| Formula | Space group | Theory | Colour CIELAB (L*) | Colour CIELAB (a*) | Colour CIELAB (b*) | Colour CIELAB (C*) |
|---|---|---|---|---|---|---|
| Pd6CuAl5 | Immm, orthorhombic | r2SCAN | 81 | 4 | 29 | 29 |